Calculated properties

formula	space group	case	theory	result
Sc3HfN4	Cmmm	-	DFT-r2SCAN	maximum phonon frequency ω<sub>max</sub> at the Gamma point (no NAC) 640 cm^-1
K<sub>2</sub>Sn<sub>2</sub>O<sub>3</sub>	No. 199	carriers: holes	a thermal average over PBEsol's bands (fitted to HSE06's)	conductivity effective mass of holes from the HSE06 band structure 0.267 m0
ScZr<sub>2</sub>N<sub>3</sub>	No. 164	(10-12) facet	DFT-PBEsol	γ<sub>surf</sub> 1.57 J m-2
CaBi<sub>2</sub>O<sub>4</sub>	No. 12	-	r2SCAN+rVV10	E<sub>form</sub> -1.90 eV per atom